Calculated properties

MoS2, nanosheet | LDA | mean electron mass: 0.46 electron masses
CdMnS2 [Cm, monoclinic], +2.4% [100] uniaxial strain, lateral dimensions fixed | GGA-PBE (remark: doubtful) | hole mass (harmonic mean over directions): 0.865 m_e
ordered Hg0.5Zn0.5Se [P3m1, trigonal] | GGA-PBE | lowest optical phonon at the zone centre (negative if imaginary): 24.31 cm⁻¹
Sb2Se2Te, nanosheet, isotropic in-plane strain of +3% | HSE06@PBE | calculated band gap: 0.83 eV